Compound & Symmetry & Case & Functional & Remark & Enthalpy of formation [eV atom⁻¹] \\
\hline
InSbTe3 & Cmc21 & - & HSE06+D3(BJ) & doubtful: it includes the strain energy of another functional's geometry & -0.22 \\
PBr2 & P-1, #2 & - & vdW-DF-C09 & - & -0.64 \\
MoSn2S3Se3 & R3, #146 & - & DFT-HSE06 & doubtful: it includes the strain energy of another functional's geometry & -0.36 \\
NiCu4Al5 & P3m1 & - & mBEEF & doubtful: it includes the strain energy of another functional's geometry & -0.16 \\
Heusler Ni2VAl & - & - & DFT-r2SCAN & - & -0.40 \\
CrMg2AuN & P4/mmm & - & DFT-PBEsol & not the ground state & -0.46 \\
Hf6MnAsP & P-6, #174 & FM ordering & DFT-r2SCAN & doubtful: it includes the strain energy of another functional's geometry & -0.65 \\
Zr2NiPt & Pmc21 & - & optB88-vdW & doubtful: it includes the strain energy of another functional's geometry & -0.81 \\
Al3NiRu & P3m1 & - & RPA@r2SCAN & - & -0.49 \\
Pt4Ni & I4/mmm, #139 & - & PET-OMat-S (machine-learned potential) & - & -0.05 \\
Ni5Ga3 & Cmmm & - & DFT-r2SCAN & doubtful: it includes the strain energy of another functional's geometry & -0.36 \\
Ca2Cu3Ga & R-3m, #166 & - & DFT-r2SCAN & - & -0.20 \\
Y2InGa & P4/mmm & - & DFT-HSE06 & doubtful: it relaxed to a cell whose proportions differ from the given one's by over 8% & -0.63 \\
CaRhH6 & R-3m & - & DFT-HSE06 & doubtful: it includes the strain energy of another functional's geometry & -0.20 \\
layered perovskite K2NiF4 & - & - & DFT-HSE06 & not the ground state; doubtful: it includes the strain energy of another functional's geometry & -2.74 \\
TaIr2 & Fd-3m & - & SevenNet-l3i5 (machine-learned potential) & - & -0.27 \\